Calculated properties

Ni<sub>6</sub>ScZn<sub>6</sub> (space group Immm, no. 71) / r²SCAN / Sc-3d N(E<sub>F</sub>) per eV per Sc atom: 0.75 / Ni-3d N(E<sub>F</sub>) per eV per Ni atom: 0.51 / Zn-3d N(E<sub>F</sub>) per eV per Zn atom: 0.013
Rb2CuZn3F12 (space group P21/m) / r²SCAN / Cu-3d N(E<sub>F</sub>) per eV per Cu atom: 0.24 / Zn-3d N(E<sub>F</sub>) per eV per Zn atom: 0.46 / F-2p N(E<sub>F</sub>) per eV per F atom: 0.25
BaLa2VN4 (space group Cmcm) / r²SCAN / Ba-5d N(E<sub>F</sub>) per eV per Ba atom: 0.46 / La-5d N(E<sub>F</sub>) per eV per La atom: 0.52 / La-4f N(E<sub>F</sub>) per eV per La atom: 0.061 / V-3d N(E<sub>F</sub>) per eV per V atom: 1.07 / N-2p N(E<sub>F</sub>) per eV per N atom: 0.089
Bi<sub>3</sub>Se<sub>4</sub> (space group Cmmm, no. 65) / r2SCAN+rVV10 / Bi-6s N(E<sub>F</sub>) per eV per Bi atom: 0.009 / Bi-6p N(E<sub>F</sub>) per eV per Bi atom: 0.64 / Se-4p N(E<sub>F</sub>) per eV per Se atom: 0.12
GeNiV<sub>2</sub> (space group P2<sub>1</sub>/m, no. 11) / r²SCAN / V-3d N(E<sub>F</sub>) per eV per V atom: 0.74 / Ni-3d N(E<sub>F</sub>) per eV per Ni atom: 0.53 / Ge-4s N(E<sub>F</sub>) per eV per Ge atom: 0.013 / Ge-4p N(E<sub>F</sub>) per eV per Ge atom: 0.13
As<sub>3</sub>Ba<sub>6</sub>O (space group Cmc2<sub>1</sub>, no. 36) / r2SCAN+rVV10 / Ba-5d N(E<sub>F</sub>) per eV per Ba atom: 0.30 / As-4s N(E<sub>F</sub>) per eV per As atom: 0.019 / As-4p N(E<sub>F</sub>) per eV per As atom: 0.091 / O-2p N(E<sub>F</sub>) per eV per O atom: 0.024
Bi<sub>2</sub>PPd<sub>6</sub> (space group Fm-3m, no. 225) / r²SCAN / Pd-4d N(E<sub>F</sub>) per eV per Pd atom: 0.17 / Bi-6s N(E<sub>F</sub>) per eV per Bi atom: 0.026 / Bi-6p N(E<sub>F</sub>) per eV per Bi atom: 0.39 / P-3p N(E<sub>F</sub>) per eV per P atom: 0.21
Te<sub>2</sub>Y (space group C2/m, no. 12) / r2SCAN+rVV10 / Y-4d N(E<sub>F</sub>) per eV per Y atom: 0.080 / Te-5s N(E<sub>F</sub>) per eV per Te atom: 0.005 / Te-5p N(E<sub>F</sub>) per eV per Te atom: 0.11
CrGaPd<sub>6</sub> (space group P4/mmm, no. 123) / r²SCAN / Cr-3d N(E<sub>F</sub>) per eV per Cr atom: 1.60 / Pd-4d N(E<sub>F</sub>) per eV per Pd atom: 0.87 / Ga-4s N(E<sub>F</sub>) per eV per Ga atom: 0.13 / Ga-4p N(E<sub>F</sub>) per eV per Ga atom: 0.21
LiO<sub>8</sub>PbRu<sub>2</sub> (space group C2/m, no. 12) / r²SCAN / Pb-6s N(E<sub>F</sub>) per eV per Pb atom: 0.025 / Pb-6p N(E<sub>F</sub>) per eV per Pb atom: 0.043 / Ru-4d N(E<sub>F</sub>) per eV per Ru atom: 0.46 / O-2p N(E<sub>F</sub>) per eV per O atom: 0.18
AgAu<sub>2</sub>Cu (space group P4/mmm, no. 123) / r²SCAN / Cu-3d N(E<sub>F</sub>) per eV per Cu atom: 0.081 / Ag-4d N(E<sub>F</sub>) per eV per Ag atom: 0.046 / Au-5d N(E<sub>F</sub>) per eV per Au atom: 0.087
AsPd<sub>14</sub>Zn (space group Amm2, no. 38) / r²SCAN / Pd-4d N(E<sub>F</sub>) per eV per Pd atom: 1.06 / Zn-3d N(E<sub>F</sub>) per eV per Zn atom: 0.010 / As-4s N(E<sub>F</sub>) per eV per As atom: 0.085 / As-4p N(E<sub>F</sub>) per eV per As atom: 0.28
Hf<sub>3</sub>Sn<sub>2</sub>Zr<sub>2</sub> (space group C2/m, no. 12) / r²SCAN / Hf-5d N(E<sub>F</sub>) per eV per Hf atom: 0.98 / Zr-4d N(E<sub>F</sub>) per eV per Zr atom: 0.69 / Sn-5s N(E<sub>F</sub>) per eV per Sn atom: 0.031 / Sn-5p N(E<sub>F</sub>) per eV per Sn atom: 0.15
Bi<sub>6</sub>IrNi (space group C2/m, no. 12) / r2SCAN+rVV10 / Ni-3d N(E<sub>F</sub>) per eV per Ni atom: 0.68 / Ir-5d N(E<sub>F</sub>) per eV per Ir atom: 0.51 / Bi-6s N(E<sub>F</sub>) per eV per Bi atom: 0.064 / Bi-6p N(E<sub>F</sub>) per eV per Bi atom: 0.31
Au<sub>3</sub>Ba<sub>2</sub>In<sub>4</sub>Mg (space group P-4m2, no. 115) / r²SCAN / Ba-5d N(E<sub>F</sub>) per eV per Ba atom: 0.71 / Au-5d N(E<sub>F</sub>) per eV per Au atom: 0.10 / In-5s N(E<sub>F</sub>) per eV per In atom: 0.053 / In-5p N(E<sub>F</sub>) per eV per In atom: 0.80
ErCuP2 (space group Pnma) / r²SCAN / Er-5d N(E<sub>F</sub>) per eV per Er atom: 0.099 / Cu-3d N(E<sub>F</sub>) per eV per Cu atom: 0.071 / P-3p N(E<sub>F</sub>) per eV per P atom: 0.13